Simulation summary

Ta-Al compound Ta3Al (space group Cmcm, No. 63), element: Al by r²SCAN => average Al 2p3/2 screening shift 0.37 eV
Mn-Al compound MnAl3 (space group Pm-3m, No. 221), element: Al by r²SCAN => average Al 2p3/2 screening shift 0.14 eV